DFT results

VNi5 (space group C2/m); PET-OMat-S (machine-learned potential); bulk modulus B_0: 201 GPa
AgGe2P3 (space group Imm2); LDA; bulk modulus B_0: 83 GPa
Ni4N3 (space group I4/mmm); SevenNet-l3i5 (machine-learned potential); bulk modulus B_0: 218 GPa
SrPbCl6 (space group R-3); optPBE-vdW; bulk modulus B_0: 13 GPa
Pb3CdBi (space group P21/m); SevenNet-l3i5 (machine-learned potential) (remark: doubtful: it relaxed to a cell whose proportions differ from the given one's by over 8%); bulk modulus B_0: 31 GPa
TiMnIrPt (space group Pmmm); r2SCAN (remark: doubtful); bulk modulus B_0: 214 GPa
TaMo2W3Al2 (space group C2); PET-OMat-S (machine-learned potential); bulk modulus B_0: 211 GPa
Cu5O8 (space group F-43m); PET-OMat-S (machine-learned potential); bulk modulus B_0: 112 GPa